Computed values

formula & symmetry & case & method & remark & isotropic ¹⁷O hyperfine coupling a [MHz] & axial ¹⁷O hyperfine coupling b (A∥ = a + 2b) [MHz] & quadrupole coupling eQVzz/h of ¹⁷O [MHz] & net spin on the atom (in its Voronoi cell) [electrons] \\
\hline
MgO & Fm-3m & N on O's site next to N on O's site, charge +1, spin 1/2, about D2h symmetry, nucleus: O with 6 Mg at 1.95 to 2.14 Å, 3.16 Å from the atom with the most spin, mean of 4 alike & DD-PBE0 on HSE06 geometries & this charge is never the stable one & 0.72 & -0.13 & 0.58 & -0.001 \\
alpha-Al2O3 & R-3c & C on O's site next to Ge on Al's site, charge +1, spin 1, about C1 symmetry, nucleus: O with 4 Al at 1.86 to 2.04 Å, 2.57 Å from the atom with the most spin & DD-PBE0 on HSE06 geometries & - & -18.3 & -6.14 & 2.65 & 0.072 \\